DFT results

According to HISS, C on As's site next to a vacancy of As in zinc-blende GaAs (space group F-43m) (net spin 1 μB at charge -1 and 0 μB at charge -2) (remark: one charge is never the lowest (negative U); the pair isn't bound at some charges; one vibration describes it poorly; such values missed their lab check) has a Huang Rhys factor (charge -1, from the geometry of charge -2) of 76, an effective phonon energy (charge -1, along the -1/-2 configuration coordinate) of 12 meV, a Huang Rhys factor (charge -2, from the geometry of charge -1) of 35, an effective phonon energy (charge -2, along the -1/-2 configuration coordinate) of 13 meV and an emission width at 0 K (hole capture at charge -2) of 0.13 eV.
At the r²SCAN level, a defect pair of Si-site Zr and H in an interstitial position in quartz (SiO₂) (space group P3₂21) (net spin moment: 1 μB for charge 0, 0 μB for charge -1, metastable defect configuration for charge 0) (remark: one charge is never the lowest (negative U); one vibration describes it poorly; such values missed their lab check) shows a Huang Rhys factor (charge 0, from the geometry of charge -1) of 56, an effective phonon energy (charge 0, along the 0/-1 configuration coordinate) of 30 meV, a Huang Rhys factor (charge -1, from the geometry of charge 0) of 47, an effective phonon energy (charge -1, along the 0/-1 configuration coordinate) of 56 meV and an emission width at 0 K (hole capture at charge -1) of 0.63 eV.